Simulation summary

scandium nickel silicide (Sc$_{2}$NiSi$_{3}$) (Fmmm), (111)-oriented surface / r²SCAN (remark: on (111), next to Ni and Sc) / DFT-r2SCAN reaction barrier for H$_{2}$ dissociation from the adsorbed molecular precursor 0.41 eV / energy barrier for dissociating gaseous H$_{2}$ on the surface (r²SCAN) 0.21 eV / energy of the H$_{2}$ dissociation transition state with the r2SCAN functional 0.21 eV
barium gallium silicide (Ba$_{4}$Ga$_{3}$Si) (Pmm2), (001)-oriented surface / r²SCAN (remark: on the second side of (001), next to Ba and Ga) / DFT-r2SCAN reaction barrier for H$_{2}$ dissociation from the adsorbed molecular precursor 0.17 eV / energy barrier for dissociating gaseous H$_{2}$ on the surface (r²SCAN) 0.06 eV / final-state energy for H$_{2}$ dissociation onto adjacent sites (r2SCAN) -0.64 eV / energy of the H$_{2}$ dissociation transition state with the r2SCAN functional 0.06 eV
ScIn (P4/mmm), (110) surface / r²SCAN (remark: on (110), next to Sc) / DFT-r2SCAN reaction barrier for H$_{2}$ dissociation from the adsorbed molecular precursor 0.50 eV / energy barrier for dissociating gaseous H$_{2}$ on the surface (r²SCAN) 0.277 eV / energy of the H$_{2}$ dissociation transition state with the r2SCAN functional 0.28 eV
In2AsP (P-4m2), (112) surface / r²SCAN (remark: on (112), next to In and P) / DFT-r2SCAN reaction barrier for H$_{2}$ dissociation from the adsorbed molecular precursor 0.89 eV / energy barrier for dissociating gaseous H$_{2}$ on the surface (r²SCAN) 0.843 eV / final-state energy for H$_{2}$ dissociation onto adjacent sites (r2SCAN) -0.26 eV / energy of the H$_{2}$ dissociation transition state with the r2SCAN functional 0.84 eV
titanium iron arsenide (Ti$_{4}$Fe$_{2}$As$_{3}$) (Amm2), (131)-oriented surface / r²SCAN (remark: on the FeAs side of (131), next to Ti) / DFT-r2SCAN reaction barrier for H$_{2}$ dissociation from the adsorbed molecular precursor 0.07 eV / energy of the H$_{2}$ dissociation transition state with the r2SCAN functional -0.33 eV
lanthanum nickel oxide (LaNiO$_{3}$) (R$\bar{3}$c), (10$\bar{1}$4)-oriented surface / r²SCAN (remark: on (10−14), next to Ni and O) / DFT-r2SCAN reaction barrier for H$_{2}$ dissociation from the adsorbed molecular precursor 0.38 eV / energy barrier for dissociating gaseous H$_{2}$ on the surface (r²SCAN) 0.278 eV / final-state energy for H$_{2}$ dissociation onto adjacent sites (r2SCAN) -1.50 eV / energy of the H$_{2}$ dissociation transition state with the r2SCAN functional 0.28 eV
niobium gallium silicide (Nb$_{5}$GaSi$_{2}$) (I4/mcm), (213)-oriented surface / r²SCAN (remark: on (213), next to Nb) / DFT-r2SCAN reaction barrier for H$_{2}$ dissociation from the adsorbed molecular precursor 0.13 eV / final-state energy for H$_{2}$ dissociation onto adjacent sites (r2SCAN) -1.61 eV
Ba-Mg-Al compound Ba$_{2}$Mg$_{15}$Al$_{2}$ (R$\bar{3}$m), (10$\bar{1}$1)-oriented surface / r²SCAN (remark: on (10−11), next to Ba and Mg) / DFT-r2SCAN reaction barrier for H$_{2}$ dissociation from the adsorbed molecular precursor 0.50 eV / energy barrier for dissociating gaseous H$_{2}$ on the surface (r²SCAN) 0.435 eV / final-state energy for H$_{2}$ dissociation onto adjacent sites (r2SCAN) -0.67 eV / energy of the H$_{2}$ dissociation transition state with the r2SCAN functional 0.43 eV
Sc6GeS4 (Cmcm), (130) surface / r²SCAN (remark: on (130), next to Sc) / DFT-r2SCAN reaction barrier for H$_{2}$ dissociation from the adsorbed molecular precursor 0.06 eV / final-state energy for H$_{2}$ dissociation onto adjacent sites (r2SCAN) -1.07 eV / energy of the H$_{2}$ dissociation transition state with the r2SCAN functional -0.15 eV
La$_{2}$SiAs (Cmcm), (010)-oriented surface / r²SCAN (remark: on the La side of (010), next to La and Si) / DFT-r2SCAN reaction barrier for H$_{2}$ dissociation from the adsorbed molecular precursor 0.27 eV / energy barrier for dissociating gaseous H$_{2}$ on the surface (r²SCAN) 0.127 eV / final-state energy for H$_{2}$ dissociation onto adjacent sites (r2SCAN) -0.04 eV / energy of the H$_{2}$ dissociation transition state with the r2SCAN functional 0.13 eV
cubic zirconium(III) nitride, (100)-oriented surface / r²SCAN (remark: on (100), next to Zr) / DFT-r2SCAN reaction barrier for H$_{2}$ dissociation from the adsorbed molecular precursor 0.57 eV / energy barrier for dissociating gaseous H$_{2}$ on the surface (r²SCAN) 0.428 eV / energy of the H$_{2}$ dissociation transition state with the r2SCAN functional 0.43 eV
GaTi4N3 (P63/mmc), (10-10) surface / r²SCAN (remark: on (10−10), next to Ti) / DFT-r2SCAN reaction barrier for H$_{2}$ dissociation from the adsorbed molecular precursor 0.19 eV / energy of the H$_{2}$ dissociation transition state with the r2SCAN functional -0.05 eV
zinc-blende aluminum monophosphide, (110)-oriented surface / r²SCAN (remark: on (110), nearest to Al and P) / DFT-r2SCAN reaction barrier for H$_{2}$ dissociation from the adsorbed molecular precursor 0.74 eV / energy barrier for dissociating gaseous H$_{2}$ on the surface (r²SCAN) 0.655 eV / energy of the H$_{2}$ dissociation transition state with the r2SCAN functional 0.65 eV
yttrium scandium oxide (YScO$_{2}$) (R$\bar{3}$m), (01$\bar{1}$2)-oriented surface / r²SCAN (remark: on (01−12), next to Sc) / DFT-r2SCAN reaction barrier for H$_{2}$ dissociation from the adsorbed molecular precursor 0.01 eV / final-state energy for H$_{2}$ dissociation onto adjacent sites (r2SCAN) -1.78 eV / energy of the H$_{2}$ dissociation transition state with the r2SCAN functional -0.09 eV
Mg-Pd-Cu compound Mg$_{2}$Pd$_{5}$Cu (Pbam), (201)-oriented surface / r²SCAN (remark: on (201), next to Pd) / DFT-r2SCAN reaction barrier for H$_{2}$ dissociation from the adsorbed molecular precursor 0.01 eV / final-state energy for H$_{2}$ dissociation onto adjacent sites (r2SCAN) -1.05 eV / energy of the H$_{2}$ dissociation transition state with the r2SCAN functional -0.37 eV
indium gallium arsenide (InGa$_{2}$As$_{3}$) (Cc), (010)-oriented surface / r²SCAN (remark: on (010), next to As and In) / DFT-r2SCAN reaction barrier for H$_{2}$ dissociation from the adsorbed molecular precursor 0.82 eV / energy barrier for dissociating gaseous H$_{2}$ on the surface (r²SCAN) 0.765 eV / final-state energy for H$_{2}$ dissociation onto adjacent sites (r2SCAN) 0.04 eV / energy of the H$_{2}$ dissociation transition state with the r2SCAN functional 0.76 eV
calcium zinc silicide (CaZnSi) (P$\bar{6}$m2), (0001)-oriented surface / r²SCAN (remark: on (0001), nearest to Ca) / DFT-r2SCAN reaction barrier for H$_{2}$ dissociation from the adsorbed molecular precursor 0.11 eV / energy of the H$_{2}$ dissociation transition state with the r2SCAN functional -0.01 eV
zirconium boride (Zr$_{3}$B$_{4}$) (Immm), (001)-oriented surface / r²SCAN (remark: on (001), next to Zr) / DFT-r2SCAN reaction barrier for H$_{2}$ dissociation from the adsorbed molecular precursor 0.04 eV / final-state energy for H$_{2}$ dissociation onto adjacent sites (r2SCAN) -1.47 eV / energy of the H$_{2}$ dissociation transition state with the r2SCAN functional -0.10 eV
thallium actinium telluride (TlAc$_{4}$Te$_{3}$) (I4/mmm), (001)-oriented surface / r²SCAN (remark: on the TlAc2Te side of (001), next to Ac and Tl) / DFT-r2SCAN reaction barrier for H$_{2}$ dissociation from the adsorbed molecular precursor 0.69 eV / energy barrier for dissociating gaseous H$_{2}$ on the surface (r²SCAN) 0.537 eV / final-state energy for H$_{2}$ dissociation onto adjacent sites (r2SCAN) -0.32 eV / energy of the H$_{2}$ dissociation transition state with the r2SCAN functional 0.54 eV
Y3Ni13B2 (P6/mmm), (0001) surface / r²SCAN (remark: on the Ni side of (0001), next to Ni) / DFT-r2SCAN reaction barrier for H$_{2}$ dissociation from the adsorbed molecular precursor 0.00 eV / final-state energy for H$_{2}$ dissociation onto adjacent sites (r2SCAN) -1.13 eV / energy of the H$_{2}$ dissociation transition state with the r2SCAN functional -0.28 eV
La-Pt-Sn compound LaPtSn$_{2}$ (Immm), (105)-oriented surface / r²SCAN (remark: on (105), next to La) / DFT-r2SCAN reaction barrier for H$_{2}$ dissociation from the adsorbed molecular precursor 0.48 eV / energy barrier for dissociating gaseous H$_{2}$ on the surface (r²SCAN) 0.31 eV / energy of the H$_{2}$ dissociation transition state with the r2SCAN functional 0.31 eV
La$_{3}$SbI$_{3}$ (I4$_{1}$32), (100)-oriented surface / r²SCAN (remark: on (100), next to La) / DFT-r2SCAN reaction barrier for H$_{2}$ dissociation from the adsorbed molecular precursor 0.69 eV / energy barrier for dissociating gaseous H$_{2}$ on the surface (r²SCAN) 0.49 eV / final-state energy for H$_{2}$ dissociation onto adjacent sites (r2SCAN) -0.05 eV / energy of the H$_{2}$ dissociation transition state with the r2SCAN functional 0.49 eV
tungsten manganese boride (WMn$_{2}$B$_{4}$) (Immm), (112)-oriented surface / r²SCAN (remark: on (112), next to B and W) / DFT-r2SCAN reaction barrier for H$_{2}$ dissociation from the adsorbed molecular precursor 0.19 eV / energy of the H$_{2}$ dissociation transition state with the r2SCAN functional -0.25 eV
MgZnSi2P4 (I-4), (100) surface / r²SCAN (remark: on (100), next to Mg) / DFT-r2SCAN reaction barrier for H$_{2}$ dissociation from the adsorbed molecular precursor 0.64 eV / energy of the H$_{2}$ dissociation transition state with the r2SCAN functional 0.52 eV